Calculated properties

Q: What does r2SCAN give for the monoclinic lanthanum cobalt gallium carbide La2Co2Ga2C (100) surface (space group C2/m) (terminated by a half-occupied layer of C over La)?
A: The magnetic moment within the atomic spheres of the uppermost Co atoms is 1.39 μ_B.

Q: What does r²SCAN+rVV10 give for the NaCl-type gadolinium monotelluride (100) surface (terminated by GdTe over GdTe)?
A: The magnetic moment within the atomic spheres of the uppermost Gd atoms is 7.13 μ_B.

Q: What does r2SCAN give for the rhombohedral iron silicide Fe6Si (0001) surface (space group R-3m) (terminated by a half-occupied layer of Si over Fe)?
A: The magnetic moment within the atomic spheres of the uppermost Fe atoms is 2.91 μ_B.

Task: estimate the r²SCAN+U result for the monoclinic yttrium vanadium oxide Y2VO5 (001) surface (space group C2/c) (terminated by YO over O).
Answer: magnetic moment within the atomic spheres of the uppermost V atoms 0.68 μ_B

Q: What does r2SCAN give for a (10-10)-oriented surface of hexagonal UCuGa intermetallic (space group P6_3/mmc) (terminated by CuGa over 2 U)?
A: The magnetic moment within the atomic spheres of the uppermost U atoms is 2.31 μ_B.

Q: What does r²SCAN+U give for the triclinic SrCo2P2O8 (1-11) surface (space group P-1) (terminated by O over Co)?
A: The magnetic moment within the atomic spheres of the uppermost Co atoms is 2.43 μ_B.

Q: What does r2SCAN give for the monoclinic Ba2AgP2O8 (20-1) surface (space group C2/m) (terminated by Ba over O)?
A: The magnetic moment within the atomic spheres of the uppermost Ag atoms is 0.46 μ_B.

Task: estimate the r²SCAN+U+rVV10 result for the orthorhombic C3H9F6N3O2V2 (110) surface (space group P222_1) (terminated by HF over HF and H2F).
Answer: magnetic moment within the atomic spheres of the uppermost V atoms 0.72 μ_B

Q: What does r2SCAN give for the (111) surface of Fe2AlGe (space group P4/mmm) (ending in Fe2AlGe over Fe2AlGe)?
A: The magnetic moment within the atomic spheres of the uppermost Fe atoms is 2.66 μ_B.

Q: What does r2SCAN give for the orthorhombic chromium nitride (111) surface (space group Cmcm) (terminated by a half-occupied layer of Cr over N)?
A: The magnetic moment within the atomic spheres of the uppermost Cr atoms is 2.04 μ_B.

Q: What does r2SCAN give for the orthorhombic zinc aluminum chromium sulfide ZnAlCrS4 (110) surface (space group Imma) (terminated by a half-occupied layer of Zn over 2 S)?
A: The magnetic moment within the atomic spheres of the uppermost Cr atoms is 2.69 μ_B.

Task: estimate the r2SCAN result for the rhombohedral scandium sulfide Sc4S (0001) surface (space group R-3m) (terminated by Sc over Sc and S).
Answer: magnetic moment within the atomic spheres of the uppermost Sc atoms 0.06 μ_B

Task: estimate the r²SCAN+U result for the monoclinic CaCo3P4O14 (10-1) surface (space group P2_1/c) (terminated by a half-occupied layer of O over Co, O (out of PO), O, P (out of PO), a half-occupied layer of O and O).
Answer: magnetic moment within the atomic spheres of the uppermost Co atoms 2.43 μ_B

Q: What does r2SCAN give for the (10-11) surface of LaCr6S8 (space group R-3) (ending in half a plane of La over S)?
A: The magnetic moment within the atomic spheres of the uppermost Cr atoms is 3.06 μ_B.

Task: estimate the r2SCAN result for a (010)-oriented surface of orthorhombic VCr2Ga intermetallic (space group Ama2) (terminated by a half-occupied layer of Ga over VCr).
Answer: magnetic moment within the atomic spheres of the uppermost V atoms 2.09 μ_B and magnetic moment within the atomic spheres of the uppermost Cr atoms 3.25 μ_B

Task: estimate the r²SCAN+U result for the monoclinic Ba2VO9P2 (100) surface (space group C2/c) (terminated by O over O and Ba).
Answer: magnetic moment within the atomic spheres of the uppermost V atoms 0.72 μ_B

Task: estimate the r²SCAN+U result for the (01-1) surface of Zr2MoO6 (space group P-1) (ending in O over O and Zr2MoO2).
Answer: magnetic moment within the atomic spheres of the uppermost Mo atoms 1.10 μ_B

Task: estimate the r2SCAN result for a (100)-oriented surface of cubic CoGa4 intermetallic (space group Im-3m) (terminated by a half-occupied layer of Ga over Co).
Answer: magnetic moment within the atomic spheres of the uppermost Co atoms 0.51 μ_B

Q: What does r2SCAN give for a (100)-oriented surface of triclinic Co7Al12 intermetallic (space group P-1) (terminated by Co over 2 Al)?
A: The magnetic moment within the atomic spheres of the uppermost Co atoms is 1.65 μ_B.

Q: What does r²SCAN+U give for the triclinic Zn3V4P6O24 (010) surface (space group P-1) (terminated by O (out of VO3) over VO2 (out of VO3) and P)?
A: The magnetic moment within the atomic spheres of the uppermost V atoms is 1.50 μ_B.

Task: estimate the r²SCAN+U result for the (11-1) surface of Ni3Mo2O8(TeO3) (space group C2/m) (ending in O over NiO, O and NiO2).
Answer: magnetic moment within the atomic spheres of the uppermost Ni atoms 1.65 μ_B

Task: estimate the r2SCAN result for a (100)-oriented surface of cubic EuSn3 intermetallic (space group Pm-3m) (terminated by a half-occupied layer of EuSn over 2 Sn).
Answer: magnetic moment within the atomic spheres of the uppermost Eu atoms 6.94 μ_B

Task: estimate the r²SCAN+U result for the monoclinic calcium bismuth iron oxide Ca2BiFeO6 (111) surface (space group C2/m) (terminated by O over O and O).
Answer: magnetic moment within the atomic spheres of the uppermost Fe atoms 3.12 μ_B

Task: estimate the r²SCAN+U result for the (110) surface of CaMoSiO5 (space group C2/c) (ending in O over CaSiO).
Answer: magnetic moment within the atomic spheres of the uppermost Mo atoms 1.02 μ_B

Task: estimate the r²SCAN+U result for the triclinic barium neodymium molybdenum oxide Ba2NdMoO6 (100) surface (space group P-1) (terminated by a half-occupied layer of Nd over O) (remark: The ionisation energy lies outside the usual range, so it may be wrong; 4f moments left out).
Answer: magnetic moment within the atomic spheres of the uppermost Mo atoms 0.46 μ_B

Task: estimate the r²SCAN+U result for the monoclinic Fe2Ba3Ge4O14 (100) surface (space group C2) (terminated by a half-occupied layer of BaFe2 over 2 O).
Answer: magnetic moment within the atomic spheres of the uppermost Fe atoms 3.45 μ_B

Task: estimate the r2SCAN result for the CaCu5-type Fe5Th (10-11) surface (terminated by a half-occupied layer of Fe over Fe and ThFe2).
Answer: magnetic moment within the atomic spheres of the uppermost Fe atoms 2.98 μ_B and magnetic moment within the atomic spheres of the uppermost Th atoms 0.38 μ_B

Task: estimate the r2SCAN result for the (101) surface of ThCo2Sn2 (space group P4/nmm) (ending in Th over CoSn).
Answer: magnetic moment within the atomic spheres of the uppermost Co atoms 1.42 μ_B

Task: estimate the r2SCAN result for the rhombohedral chromium(III) selenide (0001) surface (terminated by a half-occupied layer of Cr over 3 Se).
Answer: magnetic moment within the atomic spheres of the uppermost Cr atoms 3.37 μ_B

Task: estimate the r²SCAN+U result for the (011) surface of LaCrO4 (space group P21/c) (ending in O over O and LaCr).
Answer: magnetic moment within the atomic spheres of the uppermost Cr atoms 0.75 μ_B

Task: estimate the r²SCAN+U result for the (10-10) surface of NiCO3 (space group R-3c) (ending in O over NiCO).
Answer: magnetic moment within the atomic spheres of the uppermost Ni atoms 1.65 μ_B

Q: What does r²SCAN+rVV10 give for the (100) surface of BaMnSbF (space group P4/nmm) (ending in BaMnSbF over BaMnSbF)?
A: The magnetic moment within the atomic spheres of the uppermost Mn atoms is 4.16 μ_B.